Simulation summary

rev-vdW-DF2 predicts that WO2Br* → WO2* + Br* on W(110) (remark: an earlier saddle may be higher) has a W-Br distance in the transition state (breaking bond) of 3.26 Å, a magnitude of the transition state's imaginary frequency (rigid slab) of 16 cm-1, a net Bader charge on the adsorbate in the transition state of -1.82 e and a zero-point correction to the forward barrier of -0.01 eV.

rev-vdW-DF2 gives loss of one Br atom from adsorbed WBr2 to the surface, forming WBr* and Br*, on Si-terminated WSi2(112) in the tetragonal phase a W-Br distance in the transition state (breaking bond) of 2.78 Å, a magnitude of the transition state's imaginary frequency (rigid slab) of 27 cm-1, a net Bader charge on the adsorbate in the transition state of -0.37 e and a zero-point correction to the forward barrier of -0.01 eV.